Compound; Space group; Method; Remark; Result
KLiBe2Bi2; P-3m1; PET-MAD-S 1.6 (machine-learned potential); -; "second-order elastic constant C44 15.56 GPa; VRH Poisson's ratio 0.234; polycrystalline P-wave velocity 3.226 km s⁻¹; polycrystalline shear wave velocity 1.901 km s⁻¹; Debye temperature derived from elastic moduli 219.1 K"
Ag2CuGaF6; C2/m; PBEsol; -; enthalpy of formation -1.6 eV/atom
tetragonal CuGaGe; No. 129; HSE06; doubtful: it includes the strain energy of another functional's geometry; enthalpy of formation 0.1 eV/atom
tetragonal Pb2SnGeAs4; No. 82; r²SCAN; -; lowest q = 0 optical phonon frequency ν_opt (minus sign if imaginary) 36.32 cm-1